Simulation summary

Ir4MgZnAl2 (space group I4/mmm) by MACE-MPA-0 (machine-learned potential) → bulk modulus B 216 GPa
Rb2SnZn2Te4 (space group C2/m) by PET-MAD-S 1.6 (machine-learned potential) → bulk modulus B 21 GPa
Ir8In (space group I4/mmm) by DFT-PBEsol → bulk modulus B 323 GPa
CaLaAgTe3 (space group P2_1/m) by DFT-r2SCAN → bulk modulus B 39 GPa
Ti4VBi2 (space group I4/mcm) by DFT-PBEsol → bulk modulus B 76 GPa
ZrCo4P2 (space group P4_2/mnm) by DFT-PBEsol → bulk modulus B 243 GPa
CdI2-type silicon disulfide by PET-OMat-S+D3(BJ) (machine-learned potential) → bulk modulus B 51 GPa
Mg3Al2SiO8 (space group Cm) by MACE-MPA-0+D3(BJ) (machine-learned potential) → bulk modulus B 161 GPa
CaRuP (space group P4/nmm) by DFT-PBEsol → bulk modulus B 59 GPa
ZrTiCo2Ni12 (space group I4/mmm) by DFT (LDA) → bulk modulus B 232 GPa
Ba2SrSnO (space group P4/mmm) by DFT-PBEsol → bulk modulus B 43 GPa
Sr2PdGa3 (space group P-6m2) by DFT-PBEsol → bulk modulus B 50 GPa
Y4ScSb5 (space group I4/m) by SevenNet-l3i5 (machine-learned potential) → bulk modulus B 61 GPa
ZrNb5Au2 (space group P-4m2) by MACE-MPA-0 (machine-learned potential) → bulk modulus B 154 GPa
SrFe2OS2 (space group Pmmn) by DFT-PBEsol (remark: not the ground state) → bulk modulus B 30 GPa
MgTe (space group Cmc21) by DFT-HSE06 → bulk modulus B 37 GPa
MgZn3SeTe3 (space group Pmm2) by GAM → bulk modulus B 36 GPa
Ag3Zn3Al2 (space group C2/m) by MACE-MPA-0 (machine-learned potential) → bulk modulus B 74 GPa
Nb2Ta3Al (space group R-3m) by PET-MAD-S 1.6 (machine-learned potential) → bulk modulus B 161 GPa
ZnCd4SeSTe3 (space group Cm) by PET-OMat-S (machine-learned potential) → bulk modulus B 39 GPa
La3Rh2In3 (space group C2/m) by DFT-PBEsol → bulk modulus B 67 GPa
CaNbO3 (space group R3c) by DFT-PBEsol → bulk modulus B 166 GPa
Ta2CoNi5Al4 (space group I4/mmm) by MACE-MPA-0 (machine-learned potential) → bulk modulus B 180 GPa
Yb3Ag2HgGe3 (space group Amm2) by MACE-MPA-0 (machine-learned potential) → bulk modulus B 58 GPa